compound; symmetry; method; remark; energy of mixing from InBNP and InBNAs in the P3m1 structure [meV/atom]
In2B2N2AsP; Pm; DFT (LDA); doubtful: it includes the strain energy of another functional's geometry; 0.166